[PBEsol] C1 Mo1 N1 Ti3 (space group Imm2, #44): formation energy = -0.91 eV per atom